DFT results

Formula & System & Functional & Remark & Result \\
\hline
gaseous SiEtF & name: ethylfluorosilicon & ωB97X-D3(BJ) & - & zero-point energy 1.826 eV \\
gaseous AsH⁻ & doublet, anion of: arsenic monohydride & ωB97X-D3(BJ) & - & zero-point energy 0.130 eV; harmonic wavenumber 2098 cm-1 \\
gaseous IrCl2(NH2)⁻ & doublet, anion of: amidodichloroiridium & ωB97X-D3(BJ) & - & zero-point energy 0.754 eV; lowest harmonic wavenumber 109 cm-1; highest harmonic wavenumber 3650 cm-1 \\
gaseous TiHF⁻ & doublet, anion of: fluorohydridotitanium & ωB97X-D3(BJ) & a ground state's spin is unsure & zero-point energy 0.140 eV \\